First-principles data

crystal & space group & case & functional & remark & result & experiment \\
\hline
zinc selenogallate & No. 82 & on the lattice of ZnIn2Se4 & PBE & - & G_VRH 19.11 GPa; E_VRH 44.13 GPa; C11 36.67 GPa; C12 12.79 GPa; C13 12.09 GPa & - \\
lead zirconate titanate 50/50 & No. 123 & - & r²SCAN & - & incompressibility 181 GPa & PbZr0.5Ti0.5O3 (alloy): bulk modulus = 76 GPa (ceramic, sample possibly porous) \\
Ag2In & P63/mmc & - & vdW-DF & - & electronic density of states near the Fermi level (within about 0.2 eV) 0.269 states/eV per atom & - \\
NaH2PO3Te & No. 8 & - & r²SCAN & doubtful: it includes the strain energy of another functional's geometry & ΔE_f -1.38 eV per atom & - \\